{"compound": "ordered Y3Ru2Zn0.5Cd0.5", "space_group": "P4/mmm, tetragonal", "system": "1 GPa", "method": "r2SCAN", "cell length a [Å]": 3.423, "c-axis lattice parameter [Å]": 42.91, "mass per unit volume [g/cm^3]": 7.369, "mean nearest-neighbour distance [Å]": 2.957, "smallest first-neighbour distance of ruthenium [Å]": 2.892, "maximum first-shell bond length around ruthenium [Å]": 2.981}